Q: What does DFT-HSE06 give for Ag₂UF₆ (P6̄2m)?
A: The atomic volume is 14 Å3/atom.

Q: What does DFT-HSE06 give for half-Heusler ErPdBi?
A: The theoretical bandgap energy is 0.0 eV.

Task: estimate the DFT-r2SCAN result for a two-dimensional structure of ScSb₃Se₄Te₂ (uniaxial strain of +3% in the sheet plane, transverse to the shortest primitive vector, no Poisson relaxation).
Answer: mean distance to the closest neighbouring atom 2.781 angstrom, geometric thickness (center to center of the outermost atoms) 6.772 angstrom, shortest center-to-vertex distance in the Se coordination polyhedron 2.680 angstrom and largest Se–ligand distance in the first coordination shell 3.302 angstrom

Q: What does r2SCAN+SOC give for Sc₂PtCu₂ (I4/mmm)?
A: The near-Fermi-level density of states (DOS, window half-width ≈ 0.2 eV) is 0.358 states/eV per atom.